| Compound | Space group | System | Functional | Remark | Result |
|---|---|---|---|---|---|
| CH2NH adsorbed on Al-terminated θ-CuAl2(001) | - | - | optB88-vdW//rev-vdW-DF2 | the same calculation in rev-vdW-DF2 missed its lab check | adsorption energy (negative if bound) -2.59 eV; formation energy (against CH4(g), NH3(g) and H2(g)) -0.24 eV |
| gas-phase elimination of atomic oxygen from WO2H2⁺ yielding W(O)H2⁺ | - | - | ωB97M-V//ωB97X-D3(BJ) | not checked against measurements | dissociation energy at 0 K 4.02 eV |
| bare CoSi2(111), ending in a Si-Co-Si trilayer | - | surface Si atom (bonded to 3 Co and 3 Si, and to F of the adsorbate; 0.1 Å below the adsorbate-free surface's top heavy atom) beside reacted CF3 (split into CF2 (on Co and Si) and F (on Si)), coverage 0.91 per nm² | r2SCAN ΔSCF on r2SCAN+rVV10 geometries | its lab check passed, but had no case like this; other products may be lower | core-level Si 2p3/2 binding energy (from the Fermi level, calibrated to one measured line) 99.75 eV; core-level Si 2p3/2 binding-energy shift (relative to the substrate's own line) 0.36 eV; initial-state part of the Si 2p3/2 shift (relative to the substrate's own line) 0.23 eV; final-state (screening) part of the Si 2p3/2 shift (relative to the substrate's own line) 0.13 eV |
| amorphous Si3N4 with 4.3 NH2 and 4.3 NH per nm² | - | reaction AcOH → OAc* + H* (by O-H scission, opening one of the surface's Si-N bonds; AcOH = acetic acid), 1.16 nm² cell, gas at 10 Pa | transition-state theory on optB88-vdW//r2SCAN+rVV10 | r2SCAN+rVV10 missed its lab check on sticking probabilities; its edge-sharing tetrahedra may be unusually reactive; one patch of a glass that a learned potential made; the product can fall back, so it assumes a further step that takes 1 s; the slab has a lower form; with estimated vibrations | log10 of the net rate per site in s⁻¹, ignoring competing reactions (150 °C) 1.0; log10 of the net rate per site in s⁻¹, ignoring competing reactions (250 °C) -1.8; log10 of the net rate per site in s⁻¹, ignoring competing reactions (350 °C) -3.8; log10 of the net rate per site in s⁻¹, ignoring competing reactions (450 °C) -5.2 |
| interstitial O2 in a-In2O3 | - | site: beside a void, form at q = 0: triplet O2, metal bonds: none on either O, EC − EF = 0 eV, reference: O2(g) | hybrid DFT (HSE06) | a learned potential made the glass; not checked against measurements, and a related check on crystals missed; without dispersion; one site in one model | formation energy (charge 0) 1.35 eV; formation energy (charge -1) 0.61 eV; formation energy (charge -2) 0.32 eV |
| Ga(NEt2)3 adsorbed on α-cristobalite SiO2(101) with 4.9 single silanols per nm² | - | coverage 0.61 per nm², reacted: GaC12H31N3 (with H from the surface, on O) | ωB97M-V//r2SCAN+rVV10 | the same calculation in r2SCAN+rVV10 missed its lab check; counts from the monomer, though the vapour can be largely dimers; other products may be lower | reactive adsorption energy from the gas (negative if exothermic) -2.76 eV |
| tetragonal germanium oxide | - | hafnium-on-germanium substitution (Hf_Ge), chemical potentials referenced to the elemental phases | rev-vdW-DF2 with HSE06 band edges | not checked against measurements | formation energy with Fermi level in mid gap -4.11 eV; most stable charge with Fermi level in mid gap 0.00 e |
| HfZrO4 | P-1 | Ge on Hf's site, an ordered alloy | hybrid DFT (HSE06) | the host's gap may be too narrow | transition level above valence band (0/-2) 3.82 eV; transition level below conduction band (0/-2) 1.63 eV |
| beta-Ga2O3 | C2/m | vacancy of Ga, on the Ga site with 4 O neighbours at a mean 1.84 Å, net spin 1 μB at charge -2 and 0 μB at charge -3, in a metastable form at charge -2 | hybrid DFT (HSE06) | one charge is never the lowest (negative U) | transition level above valence band (-2/-3) 1.83 eV; transition level below conduction band (-2/-3) 2.37 eV |
| the gas-phase dissociative ionization e⁻ + AuMe(NH3) → AuMe⁺ + NH3 + 2 e⁻ | - | - | r2SCAN-D4//ωB97X-D3(BJ) | not checked against measurements | thermochemical threshold energy at 0 K 10.73 eV |
| Ca-doped polar orthorhombic Hf0.5Zr0.5O2 (Pca2₁) with Ca on 6.25% of cation sites and charge-compensating vacancies on 3.12% of O sites | - | (001) film, -2% epitaxial strain, one Hf15Zr15Ca2O62 SQS supercell | r2SCAN+rVV10 | - | density 8.060 g/cm³; effective polar phonon frequency 313 cm-1 |
| elementary step Mo(cyclo[C(CHCH3)CHCHCHCH])(ads) → Mo(ads) + cyclo[C(CHCH3)CHCHCHCH](ads) on the Mo(110) surface | - | - | r2SCAN+rVV10//rev-vdW-DF2 | the same calculation in rev-vdW-DF2 missed its lab check; the barrier may be far too high, as the path may not begin at the reactant's lowest pose | activation barrier from the adsorbed reactant 0.49 eV |
| tetragonal (P42/nmc) ZrO2 with In on 6.25% of the cation sites and compensating vacancies on 1.56% of the O sites | - | clamped to the polar phase's (001) plane at -2% biaxial strain, in its own lowest orientation, one quasi-random Zr30In2O63 cell | DFT (LDA) | the same calculation in r2SCAN+rVV10 missed its lab check | mean static permittivity (at fixed strain) 34.4; static permittivity normal to the film (at fixed strain, with its fourfold axis in the film's plane) 43.4; lowest principal static permittivity (at fixed strain) 21.0; middle principal static permittivity (at fixed strain) 38.7; highest principal static permittivity (at fixed strain) 43.6 |
| gaseous SiMe(vinyl)⁻ | - | doublet, anion of: methyl(vinyl)silicon | ωB97X-D3(BJ) | - | Hirshfeld charge on the Si atom -0.30 e; Hirshfeld charge on the methyl ligand -0.27 e; Hirshfeld charge on the vinyl ligand -0.43 e; Hirshfeld spin population on the Si atom 0.65; Hirshfeld spin population on the methyl ligand 0.07; Hirshfeld spin population on the vinyl ligand 0.28 |
| a 5-layer stack of MoS2 in AbA CaC AcA CaC AcA stacking | - | sites lettered from the bottom, anions in capitals | r2SCAN+rVV10 | not checked against measurements | mean electrostatic potential at layer 5's atoms minus layer 4's (from the bottom) -7.5 mV; electron transfer upward from layer 4 to layer 5 0.07 ×10¹² cm⁻² |
| zinc-blende Si0.5Ge0.5 | F-43m | phosphorus–vacancy complex (P_Ge–Va_Si), an ordered alloy, charge 0, spin 1/2, about Cs symmetry, nucleus: Si with 4 Ge at 2.39 to 2.43 Å, 5.91 Å from the atom with the most spin, mean of 2 alike | PBEsol on HSE06 geometries | the isotropic part lacks core polarization | isotropic ²⁹Si hyperfine coupling a -16.0 MHz; axial ²⁹Si hyperfine coupling b (A∥ = a + 2b) -4.08 MHz |